Calculated properties

MS1 run on Sc2CuInO5 (space group P3m1), under an applied pressure of 6 GPa finished: volume = 11.8 Å³ per atom
r2SCAN run on Ta4VMn5 (space group P4/mmm), +1% equibiaxial strain in (001) finished: strain normal to the (001) plane = -0.492 %